{"formula": "Rh3Ni", "sg": "I4/mmm", "case": "neutral rhodium vacancy (V(Rh)) (site 1 of 2), 32-atom simulation cell", "xc": "HSE06", "DOS near EF (about ±0.4 eV) [states/eV per atom]": 0.666, "spin polarization ratio near the Fermi energy [%]": -20.12, "max. atomic spin moment ms [μ_B]": 1.350}
{"formula": "MgZrAl", "sg": "P-62m", "xc": "r2SCAN", "DOS near EF (about ±0.4 eV) [states/eV per atom]": 0.522}
{"formula": "PdAu3In3Sn3", "sg": "P3m1", "case": "neutral Sn-on-Au antisite (next to 1 Au, 1 In and 6 Sn), 30-atom cell", "xc": "PBEsol", "remark": "doubtful", "DOS near EF (about ±0.4 eV) [states/eV per atom]": 0.374}
{"formula": "Zr2Nb3Fe", "sg": "R-3m", "xc": "r2SCAN", "DOS near EF (about ±0.4 eV) [states/eV per atom]": 0.862}
{"formula": "RuRh4Pt7", "sg": "P-3m1", "case": "substitutional palladium impurity at the rhodium site (Pd(Rh)) (site 1 of 2), dopant: Pd, 25%", "xc": "HSE06", "DOS near EF (about ±0.4 eV) [states/eV per atom]": 1.090}
{"formula": "Mo2AsP", "sg": "P-6m2", "case": "neutral Mo-on-As antisite, 36-atom cell", "xc": "LDA", "DOS near EF (about ±0.4 eV) [states/eV per atom]": 0.480}
{"formula": "fluorite-type PtIn2", "case": "substitutional scandium impurity at the indium site (Sc(In)), 1/16 substitution", "xc": "r2SCAN", "DOS near EF (about ±0.4 eV) [states/eV per atom]": 0.421}
{"formula": "Ti5VPd3", "sg": "Fmm2", "xc": "HSE06", "DOS near EF (about ±0.4 eV) [states/eV per atom]": 0.567}
{"formula": "TaPtSi", "sg": "Pnma", "xc": "HISS+SOC", "DOS near EF (about ±0.4 eV) [states/eV per atom]": 0.381}
{"formula": "Pt3NiAl4", "sg": "P4/mmm", "xc": "r²SCAN-L", "DOS near EF (about ±0.4 eV) [states/eV per atom]": 0.384}
{"formula": "Ba3Sc2NbO9", "sg": "P-3m1", "case": "neutral barium vacancy (V(Ba)) (site 1 of 2), 30-atom simulation cell", "xc": "HSE06", "DOS near EF (about ±0.4 eV) [states/eV per atom]": 0.487}
{"formula": "Sc3RuAl3Sn2", "sg": "P-62m", "case": "substitutional hafnium impurity at the scandium site (Hf(Sc)), 1/9 substitution", "xc": "HISS+SOC", "DOS near EF (about ±0.4 eV) [states/eV per atom]": 0.188}